Calculations on CoCuAl$_2$ (P4/mmm) with DFT (LDA) yield a N(E) within ~0.2 eV of E$_F$ of 0.472 states/eV per atom, a mean Fermi speed of 4.622 10⁵ m/s and a largest single-site spin moment (m$_{max}$) of 0.000 μB.

With optB86b-vdW, we obtain for La$_2$PtO$_4$ (I4/mmm) (remark: doubtful) a N(E) within ~0.2 eV of E$_F$ of 0.272 states/eV per atom.

Calculations on CsCl-type ScCu with DFT (PBE) yield a N(E) within ~0.2 eV of E$_F$ of 0.703 states/eV per atom, a shear modulus (VRH average) of 40.18 GPa, a Young's modulus (Voigt–Reuss–Hill average) of 104.7 GPa, a c$_{11}$ of 129.0 GPa, a c$_{12}$ of 68.17 GPa and a c$_{44}$ of 48.42 GPa.

With r2SCAN+rVV10, we obtain for Hf$_2$SSe$_2$Te (P3m1) a N(E) within ~0.2 eV of E$_F$ of 0.163 states/eV per atom.